According to HSE06, C on O's site next to interstitial Cu in α-quartz SiO2 (P3221) has a binding energy (positive if they attract) (C_O(+1) + Cu_i(+1) → C_O–Cu_i(+2)) of 0.27 eV, a binding energy (positive if they attract) (C_O(0) + Cu_i(+1) → C_O–Cu_i(+1)) of 1.00 eV, a binding energy (positive if they attract) (C_O(-1) + Cu_i(+1) → C_O–Cu_i(0)) of 2.98 eV and a binding energy (positive if they attract) (C_O(-2) + Cu_i(+1) → C_O–Cu_i(-1)) of 3.39 eV.

According to r2SCAN+rVV10 with HSE06 band edges, a thallium antisite on the sulfur site (Tl_{S}) in S3SiTl2 (P-1, triclinic) (Wyckoff 2i, at 0.13 0.51 0.23 in direct coordinates) (remark: further charges may be stable) has a transition level above valence band (0/-1) of 1.97 eV, a transition level below conduction band (0/-1) of 0.67 eV, a transition level above valence band (-1/-2) of 2.51 eV and a transition level below conduction band (-1/-2) of 0.13 eV.

At the r2SCAN with HSE06 band edges level, hydrogen in an interstitial position (H_{i}) in monoclinic lanthanum vanadate (in the growth regime where the defect forms most readily) shows a formation energy with Fermi level in mid gap of 0.24 eV.

According to r²SCAN, the (101) surface plane of D022 titanium trialuminide (half a layer of Al termination above Al and Ti) has a tensile surface stress averaged over directions of 1.6 N/m.

According to r²SCAN, the (001) surface plane of CeCo2Ge2 (I4/mmm, tetragonal) (Ge termination above 2 Co) has a work function of 4.8 eV.

At the r2SCAN with HSE06 band edges level, a gallium antisite on the calcium site (Ga_{Ca}) in calcium thiogallate (Fddd, orthorhombic) (8a (0.12, 0.12, 0.12)) shows a unpaired electrons (charge +1) of 0.00, a unpaired electrons (charge 0) of 1 and a unpaired electrons (charge -1) of 0.00.

At the r2SCAN+rVV10 with HSE06 band edges level, a substitutional samarium impurity at the mercury site (Sm_{Hg}) in BeHgTe2 (I-42d, tetragonal) (in the growth regime where the defect forms most readily) (remark: further charges may be stable) shows a formation energy with Fermi level in mid gap of 2.03 eV.

According to r2SCAN+U+rVV10, iron(II) perrhenate (C2/m, monoclinic) has a sizes of spin moments (with spin-orbit coupling, Fe) of 3.47 μB and a net spin moment (with spin-orbit coupling) of 4.00 μB per formula unit.

According to r2SCAN+U, the (11-1) surface plane of F6HfV (C2/m, monoclinic) (half a layer of F termination above F, HfVF2, F, 2 F and F) has an outer atoms move out from slab middle (F) of -0.02 Å.

At the r²SCAN level, the (010) surface of SnRuS (P21/c) (ending in SnS over Ru) shows a tensile surface stress averaged over directions of -0.3 N/m.

According to r2SCAN+rVV10 with HSE06 band edges, an indium vacancy (V_{In}) in AsInS3 (Pnma, orthorhombic) (remark: further charges may be stable) has a transition level above valence band (+3/+1) of 0.82 eV, a transition level below conduction band (+3/+1) of 0.84 eV, a transition level above valence band (+1/-1) of 0.86 eV and a transition level below conduction band (+1/-1) of 0.80 eV.

At the r²SCAN level, the complex formed by a substitutional aluminum impurity at the zinc site and a selenium vacancy (Al_{Zn}–V_{Se}) in zinc(II) selenide shows a transition level above valence band (+3/+1) of 0.41 eV.

According to r²SCAN, the (031) surface of La4Zr3O12 (P-1) (ending in La4Zr3O12 over La4Zr3O12) has a calculated gap at face of 3.72 eV.

At the r2SCAN with HSE06 band edges level, a fluorine vacancy (V_{F}) in AsF6In (R-3, rhombohedral) (remark: further charges may be stable) shows a unpaired electrons (charge +1) of 0.00, a unpaired electrons (charge 0) of 1 and a unpaired electrons (charge -1) of 0.00.

At the r²SCAN level, platinum dissolved at low concentration in iridium (remark: it replaces Ir) shows a heat of solution from its element of 0.26 eV, a heat of solution at saturation of 0.26 eV, a change of volume of 1.0 Å³ per solute atom and a strongest binding with a neighbouring vacancy of 0.14 eV.

According to DD-RSH-CAM, an oxygen vacancy (Vac_{O}) in Ba3O18P4V2 (P-1, triclinic) (Wyckoff 2i, at 0.47 0.02 0.19 in direct coordinates) (remark: further charges may be stable) has a transition level above valence band (+2/+1) of 0.94 eV and a transition level below conduction band (+2/+1) of 4.37 eV.

At the r2SCAN+rVV10 with HSE06 band edges level, Ga vacancy in Ga2TeS2 (I41md) shows a transition level above valence band (+1/-1) of 0.64 eV, a transition level below conduction band (+1/-1) of 2.37 eV, a transition level above valence band (-1/-2) of 1.98 eV, a transition level below conduction band (-1/-2) of 1.04 eV, a transition level above valence band (-2/-3) of 2.16 eV and a transition level below conduction band (-2/-3) of 0.86 eV.

At the r²SCAN level, the (10-11) surface plane of yttrium scandate (R-3, rhombohedral) (O termination above Sc, from the bulk band edges) shows an ionization energy of 6.0 eV.

At the r2SCAN+rVV10 level, Sr3ZnAl (Cmcm) shows an exfoliation energy of 49.1 meV/Å², an exfoliation energy of 155 meV/atom, a layer states at Fermi level of 0.59 per eV per atom, a layer work function of 2.81 eV and a layer net moment of 0.57 μB per formula unit.

At the r2SCAN with HSE06 band edges level, Cl on O's site in T-YTaO4 (I41/a) (in the growth that favours it most) (remark: further charges may be stable) shows a formation energy with Fermi level in mid gap of 1.27 eV.

According to r2SCAN with HSE06 band edges, a substitutional thallium impurity at the lead site (Tl_{Pb}) in O9Pb3Ti2Zr (Pmm2, orthorhombic) (2g (0, 0.33, 0.0), in the defect's most favourable growth limit) has a formation energy with Fermi level in mid gap of -0.06 eV.

According to r²SCAN, the (Cd_Mg + Mg_Cd) defect complex in D019 Cd3Mg (P63/mmc, hexagonal) (charge: 0) has an energy to exchange two nearby atoms of 0.24 eV.

At the r²SCAN level, the (001) surface of LiBS2O8 (Pc) (ending in half a plane of O over half a plane of O and S and, on the other side, ending in half a plane of O over O, half a plane of O and S) shows a mean surface energy of 0.46 J/m², a filled surface states above valence top of 2.07 eV, an empty surface states below conduction bottom of 0.40 eV and a mean tensile surface stress averaged over directions of -0.4 N/m.

According to r²SCAN, the (001) surface plane of Cu8O7 (Cm, monoclinic) (O termination above 4 Cu) has a work function of 4.9 eV.

At the r2SCAN+rVV10 level, a neutral sulfur vacancy (V_{S}) in tetradymite (Bi2STe2) (R-3m, rhombohedral) (S-rich limit) shows a defect formation energy of 2.2 eV.

According to r²SCAN, the (100) surface plane of AgGeNbO5 (C2/c, monoclinic) (O termination above O and AgGeNbO) has an outer atoms move out from slab middle (O) of 0.41 Å.

At the HSE06 level, the complex formed by a substitutional carbon impurity at the aluminum site and an oxygen self-interstitial (C_{Al}–O_{i}) in alpha-aluminium oxide (remark: the host may rearrange around C_Al–O_i(+3)) shows a transition level above valence band (+3/+2) of 0.51 eV and a transition level below conduction band (+3/+2) of 7.60 eV.

According to HSE06, a chlorine self-interstitial (Cl_{i}) in ClGaTe (Pnnm, orthorhombic) has a transition level above valence band (+1/-1) of 1.31 eV and a transition level below conduction band (+1/-1) of 1.72 eV.

According to HSE06, the (011) surface plane of CuGaSSe (I212121, orthorhombic) (Cu termination above Se, from the bulk band edges) has an ionization energy of 5.7 eV.

At the r2SCAN+rVV10 level, the (112) surface plane of CaSr4Te5 (I4/mmm, tetragonal) (SrTe termination above SrTe and CaTe) shows an outer atoms move out from slab middle (Sr) of -0.06 Å and an outer atoms move out from slab middle (Te) of 0.14 Å.

According to r²SCAN, the (111) surface plane of Na2O3Ru (C2/c, monoclinic) (O termination above O) has a surface energy of 1.2 J/m2.

According to HSE06, the complex formed by a substitutional magnesium impurity at the titanium site and hydrogen in an interstitial position (Mg_{Ti}–H_{i}) in anatase titania (I41/amd, tetragonal) has a metastable transition level above valence band (0/-1) of 0.87 eV and a metastable transition level below conduction band (0/-1) of 2.77 eV.